Computed values

CuBiO3 [P21/c], (001) surface, 4.2 Å film / PBEsol / calculated bandgap 0.2 eV
Mn4Fe7RhSi4 [P-43m] / r2SCAN (remark: doubtful) / calculated bandgap 0.0 eV
Ti8In [I4/mmm, #139] / HSE06 / calculated bandgap 0.0 eV
Ag2Al (110) [C2/c, #15], 8.2 Å thick layer / vdW-DF2 / calculated bandgap 0.0 eV